the gas-phase protolysis BBr3 + CH3CH2OH → BBr2OCH2CH3 + HBr
functional: transition-state theory with Eckart tunneling on ωB97M-V//ωB97X-D3(BJ)
remark: this method missed its lab check on rates
decadic logarithm of the fraction of reactive collisions in the infinite-pressure limit at 100 °C: -5.7
decadic logarithm of the fraction of reactive collisions in the infinite-pressure limit at 200 °C: -5.7
decadic logarithm of the fraction of reactive collisions in the infinite-pressure limit at 300 °C: -5.6
decadic logarithm of the fraction of reactive collisions in the infinite-pressure limit at 400 °C: -5.6